Calculated properties

DFT (r2SCAN) gives interstitial He in NbSiO4 [I41/amd] a binding energy of one added He atom of -1.60 eV, a volume that one added He atom takes up of 2.6 Å³ and a change of the cell's net moment with one He atom added of 0.00 μB.